With DFT-r2SCAN, we obtain for rhombohedral Mn2GaCr3S8 (No. 166) a vibrational free energy (50 K) of 44 meV/atom, a vibrational free energy (100 K) of 42 meV/atom, a vibrational free energy (200 K) of 30 meV/atom, a vibrational free energy (298 K) of 8 meV/atom, a vibrational free energy (600 K) of -99 meV/atom and a vibrational free energy (1000 K) of -300 meV/atom.

With r²SCAN+U, we obtain for monoclinic V5O12 (No. 5) a vibrational free energy (50 K) of 76 meV/atom, a vibrational free energy (100 K) of 74 meV/atom, a vibrational free energy (200 K) of 64 meV/atom, a vibrational free energy (298 K) of 47 meV/atom, a vibrational free energy (600 K) of -40 meV/atom and a vibrational free energy (1000 K) of -208 meV/atom.